Computed values

Within rev-vdW-DF2, the band of the rock of CH3 bonded to N (one mode per cell) at the reacting site after the step O-H* + (O)2Hf(NEtMe)2* → (O)3Hf(NEtMe)* + HNEtMe (earlier: Hf(NEtMe)4 binds at O-H and loses NEtMe as HNEtMe, then the grafted group loses NEtMe as HNEtMe to another O-H) on amorphous SiO2 with 4.1 OH per nm² (1.5 nm² cell) (remark: not checked against measurements; one small patch, and a learned potential made the glass; the product may have lower forms) is found to have an absolute IR intensity A per cell (E-field perpendicular to the surface) of 0.2 km/mol. Within PBEsol, the band of the Si-N stretch of NH2 bonded to Hf and Si (one mode per cell) at the reacting site after the step N-Hf(NH2)(NEtMe)2* + NH3 → N-Hf(NH2)2(NEtMe)* + HNEtMe (earlier: Hf(NEtMe)4 binds at N-H and loses NEtMe as HNEtMe, then NH3 replaces the grafted group's NEtMe with NH2, releasing HNEtMe) on β-Si3N4(0001) with 6.0 NH2 and 6.0 NH per nm² (1.5 nm² cell) (remark: not checked against measurements; the product may have lower forms; rough, from few k-points) is found to have an in-plane IR intensity per cell (x + y) of 2.2 km/mol.